According to r²SCAN+rVV10, Bi4MnSe7 (Cm, #8) has a me* of 0.23 m₀.
At the r²SCAN level, Y6AgSi2S14 (P1) shows a me* of 13.00 m₀.
According to r²SCAN, K3DyV2O8 (P-3m1) has a me* of 1.80 m₀.
According to r²SCAN+rVV10, Tl5Br2Cl3 (C2/m, #12) has a me* of 0.33 m₀.